Computed values

With DFT-r2SCAN, we obtain for C-site P (site 1 of 3) in Nb6C3N in R3, No. 146 (substituted fraction x = 1/12) a density of states within about 0.4 eV of the Fermi energy of 0.414 states/eV per atom.